Computed values

compound & case & method & remark & result \\
\hline
elementary step Ir(CH₂CHCH)* → CH₂CHCH* + Ir* on an Al/Ir-terminated IrAl(110) slab carrying 5.9 preadsorbed Al(CH₃) per nm² & surface cell area 1.02 nm² & r2SCAN+rVV10//rev-vdW-DF2 & the same calculation in rev-vdW-DF2 missed its lab check on clean surfaces' barriers; the saddle is mainly another motion than the bond's breaking & reverse activation barrier from the separately adsorbed products 0.97 eV \\
elementary step AlH(CH₃)₂* → AlH(CH₃)* + CH₃* over the Al termination of Al₃Ta(110) covered by an additional 17.2 Al atoms per nm² & surface cell area 1.4 nm² & r2SCAN+rVV10//rev-vdW-DF2 & the same calculation in rev-vdW-DF2 missed its lab check on clean surfaces' barriers; the surface itself rearranges; the barrier may be too high, as the path starts above the reactants' lowest state & reverse activation barrier from the separately adsorbed products 0.04 eV \\
SiHCl₃* → SiHCl₂* + Cl* on the Ni-terminated (100) surface of δ-Ni₂Si (b < a < c setting) with 5.7 CO/nm² preadsorbed & surface cell area 1.05 nm² & r2SCAN+rVV10//rev-vdW-DF2 & the same calculation in rev-vdW-DF2 missed its lab check on clean surfaces' barriers; the layer rearranges into a higher form than its reference, and a lower one may exist; the saddle has no imaginary mode on a rigid slab; the barrier may be too low, as DFT didn't follow the whole path & reverse activation barrier from the separately adsorbed products 1.26 eV \\
the reaction SiH2Cl2* → SiHCl2* + H* on Co/Si-terminated CoSi(100) precovered with 8.5 Cl per nm² & 1.17 nm² cell & RPBE//rev-vdW-DF2 & the surface itself rearranges; getting through the layer probably has a higher barrier & reverse activation barrier from the separately adsorbed products 0.02 eV \\
SiH₄* → SiH₃* + H* on NiSi₂(111), Si-terminated, 1.7 PF₃ nm⁻² precoverage & surface cell area 1.15 nm² & optB88-vdW//rev-vdW-DF2 & the same calculation in rev-vdW-DF2 missed its lab check on clean surfaces' barriers; an adsorbed state may be short-lived & reverse activation barrier from the separately adsorbed products 1.59 eV \\
the reaction SiH4* → SiH3* + H* on Ru(10-15) precovered with 8.9 O per nm² & 1.35 nm² cell & rev-vdW-DF2 & this method missed its lab check on clean surfaces' barriers; the layer rearranges into a higher form than its reference, and a lower one may exist; the search may have missed a lower arrangement of the layer; the saddle is mainly another motion than the bond's breaking & reverse activation barrier from the separately adsorbed products 0.99 eV; energy of the activated complex relative to the reactant in the gas phase -1.06 eV \\
the reaction Si3H8* → SiH3SiHSiH3* + H* on Si-terminated C54-TiSi2(111) precovered with 5.9 I per nm² & 1.36 nm² cell & RPBE//rev-vdW-DF2 & the surface itself rearranges; the layer rearranges into a higher form than its reference, and a lower one may exist; the layer has a lower arrangement that the search missed & reverse activation barrier from the separately adsorbed products 0.48 eV \\
reaction AlH(CH3)2* → AlH(CH3)* + CH3* on Al/Ni-terminated NiAl(110) precovered with 3.0 (EtCp) per nm² & surface cell area 1.64 nm² & RPBE//rev-vdW-DF2 & an adsorbed state may be short-lived; the saddle has no imaginary mode on a rigid slab & reverse activation barrier from the separately adsorbed products 0.76 eV \\
adsorbed AlH(CH₃)₂ splitting into adsorbed AlH(CH₃) and adsorbed CH₃ on the Al-terminated (110) facet of Al₃Ti, precovered with 3.6 N(CH₃)₂ nm⁻² & surface cell area 1.4 nm² & rev-vdW-DF2 & this method missed its lab check on clean surfaces' barriers; the layer rearranges into a higher form than its reference, and a lower one may exist; the saddle has no imaginary mode on a rigid slab & reverse activation barrier from the separately adsorbed products 0.52 eV \\
adsorbed Si₃H₈ splitting into adsorbed SiH₃SiH₂ and adsorbed SiH₃ on the Si-terminated (101̄2) facet of TaSi₂, precovered with 3.9 N(CH₃)₂ nm⁻² & surface cell area 1.53 nm² & RPBE//rev-vdW-DF2 & the surface itself rearranges; an adsorbed state may be short-lived; the layer rearranges into a higher form than its reference, and a lower one may exist; only an estimate, as no saddle converged & reverse activation barrier from the separately adsorbed products 2.19 eV \\
reaction HI* → H* + I* on Rh(111) precovered with 1.9 (Cp) per nm² & surface cell area 1.57 nm² & RPBE//rev-vdW-DF2 & the saddle is mainly another motion than the bond's breaking & reverse activation barrier from the separately adsorbed products 2.05 eV \\
bond scission in SiH₃CH₃* to give CH₃* and SiH₃* on Si-terminated CoSi₂(111) with a pre-existing Co adlayer of 5.4 atoms per nm² & surface cell area 1.12 nm² & optB88-vdW//rev-vdW-DF2 & the same calculation in rev-vdW-DF2 missed its lab check on clean surfaces' barriers; the program warned about an electronic state; only an estimate, as no saddle converged & reverse activation barrier from the separately adsorbed products 1.13 eV \\